Computed values

r²SCAN+DMFT on the frontier bands at 1100 K, paramagnetic gives perovskite TcCaO3 (bands: r2scan, kelvin: 1100) a paramagnetic DMFT energy gap in a low-energy model of the frontier bands of 1.5 eV and a single-axis long-lived local moment of the paramagnetic phase with the frontier bands treated in DMFT of 2.9 Bohr magnetons. r²SCAN+DMFT on the frontier bands at 600 K, paramagnetic gives cubic MoBaO3 (bands: r2scan, kelvin: 600) a paramagnetic DMFT energy gap in a low-energy model of the frontier bands of 0.0 eV.